Calculated properties

Within r²SCAN+rVV10 on rescaled r²SCAN geometries, F at a vacancy trap on the Mo sublattice of Mo3Si [Pm-3n] (remark: not checked against measurements) is found to have a log10 of the vacancy-to-host-atom ratio at which half of the fluorine is trapped at 100 °C of -46.5, a log10 of the vacancy-to-host-atom ratio at which half of the fluorine is trapped at 400 °C of -25.9 and a log10 of the vacancy-to-host-atom ratio at which half of the fluorine is trapped at 800 °C of -16.4.

the dissociative attachment process e + NBr3 → Br⁻ + NBr2 in the gas phase was studied in PBE0-D3(BJ)//ωB97X-D3(BJ) (remark: not checked against measurements), where its reaction threshold energy from thermochemistry at 0 K equals -2.18 eV.

Within harmonic transition-state theory on r²SCAN+rVV10//rev-vdW-DF2, CH3N(C)CH* dissociation into CH3NC* and CH* on W(110) (remark: the same calculation in rev-vdW-DF2 missed its lab check on barriers) is found to have a log10 k_fwd (s⁻¹) at 200 °C of 8.5, a log10 k_fwd (s⁻¹) at 300 °C of 9.4, a log10 k_fwd (s⁻¹) at 400 °C of 10.0 and a log₁₀(k_−1/s⁻¹), reverse step, per site with θ = 1 for each reacting adsorbate, T = 300 °C of -7.3.

heavily boron-doped silicon (Fd-3m, 3.12% of sites substituted, 1.5×10²¹ cm⁻³) (periodic charge-neutral doping, pristine r2SCAN lattice constants, SOC not included) was studied in DFT-r2SCAN (remark: not checked against measurements), where its free-hole count per dopant equals 1.